First-principles data

* Pd6Pt2Zr in #71: AM05 (remark: doubtful: it includes the strain energy of another functional's geometry) formation energy referenced to the I4/mmm phases of ZrPt8 and ZrPd8 -6.161 meV per atom